DFT results

crystal & system & functional & remark & segregation energy from the same sort of site in bulk CoSi$_2$ (negative if bound) at the most stable site [eV] \\
\hline
Ti_Si substitutional defect at the Σ5 (310)/[001] symmetric tilt GB in fluorite CoSi$_2$ & 1.12 solute atoms/nm² & DFT (PBEsol) & not checked against measurements; a lower structure may exist & -1.19 \\